Computed values

Q: What does PBE give for RbNaBi2O4 in C2?
A: The average Na-site bond length (6 nearest neighbors) is 2.774 angstrom.